Computed values

| Formula | Space group | Functional | Remark | Calculated electronic band gap [eV] | measured |
|---|---|---|---|---|---|
| MgFe5O9 | P-1 | r2SCAN+U | - | 0.09 | - |
| CaAlSbTe | P63mc | DFT-HSE06 | - | 1.55 | - |
| W2Te3Se | P6_3/mmc | DFT-HSE06 | - | 1.23 | - |
| BeGa2SnP4 | I-4 | DFT-HSE06 | - | 1.75 | - |
| V11S21 | R-3 | DFT-HSE06 | - | 0.53 | - |
| Pt2BiSb | P-6m2 | r2SCAN+rVV10 | - | 0.00 | - |
| TaNCl2 | C2/m | DFT-HSE06 | - | 3.22 | - |
| Cs2CuNbTe4 | Fddd | r2SCANh | - | 1.53 | - |
| In18GeSb6S35 | Pm | HSEsol | - | 1.49 | - |
| PdZn3 | I4/mmm | DFT-r2SCAN | - | 0.00 | - |
| NaScZr2S6 | P-31m | DD-r2SCANH with spin-orbit coupling | - | 2.46 | - |
| Sr3V2O7(O2) | Cm | DFT-HSE06 | - | 4.29 | - |
| TmMoO4Br | C2/m | DFT-HSE06 | 4f levels left out | 2.49 | - |
| SrAl2C2 | P-3m1 | r2SCANh | - | 1.21 | - |
| PbSi2O5 | Pnna | DFT-HSE06 | - | 5.42 | - |
| CaZnSiO4 | Pnma | DFT-r2SCAN | - | 3.92 | - |
| BaO | F-43m | DFT-HSE06 | - | 3.58 | BaO (Fm-3m): band gap = 4.2 eV (single crystal) |
| Ba23Sr6CuO30 | P1 | PBE0 | - | 3.26 | - |
| Hg5Cd12GeSe6S12 | Cm | DD-r2SCANH with spin-orbit coupling | - | 1.83 | - |
| Co2Sn3Te3 | R-3 | r2SCAN+rVV10 | - | 0.74 | - |
| W5Mo2Te14 | Ama2 | DFT-HSE06 | - | 1.48 | - |
| Cs2P2S6 | Immm | DFT-HSE06 | - | 2.98 | - |
| BeAu2O4 | Fddd | DFT-HSE06 | - | 2.16 | - |
| BPH | P-3m1 | DFT-HSE06 | - | 3.45 | - |
| Bi2SeS2 | P321 | DFT-HSE06 | - | 1.18 | - |
| Pr2Ti3O9 | Pnma | DFT-HSE06 | 4f levels left out | 3.82 | - |
| NaBa2AlO4 | Pnma | DFT-HSE06 | - | 4.15 | - |
| CuScTi11O24 | P-1 | r2SCAN+U | - | 0.59 | - |
| SrBON | P21/c | DFT-HSE06 | - | 4.77 | - |
| Ag4MnRu3(SO4)8 | C2/m | DFT-HSE06 | - | 0.19 | - |
| BaTiN2 | P4/nmm | DFT-PBEsol | - | 0.52 | - |
| Ho3Th2Pa3O16 | Im-3m | DFT-HSE06 | 4f levels left out | 4.57 | - |